Calculated properties

## Sr$_{3}$Ir$_{4}$Al$_{4}$ intermetallic (I$\bar{4}$3m)
r2SCAN results
magnitude of e²qQ/h at the Ir site: 312 MHz
highest zero-field quadrupole resonance frequency of the Ir nuclei: 156 MHz

## Ba$_{3}$Au$_{4}$Al$_{4}$ intermetallic (I$\bar{4}$3m)
r2SCAN results
magnitude of e²qQ/h at the Au site: 307 MHz
highest zero-field quadrupole resonance frequency of the Au nuclei: 154 MHz

## Sc$_{3}$Mg$_{3}$PtAu$_{2}$ intermetallic (P$\bar{6}$2m)
r2SCAN results
magnitude of e²qQ/h at the Au site: 38.4 MHz
highest zero-field quadrupole resonance frequency of the Au nuclei: 19.2 MHz

## Ca$_{2}$Pt$_{4}$AuGe$_{3}$ (calcium platinum gold germanide) (P$\bar{4}$m2)
r2SCAN results
magnitude of e²qQ/h at the Au site: 54.1 MHz
highest zero-field quadrupole resonance frequency of the Au nuclei: 27.1 MHz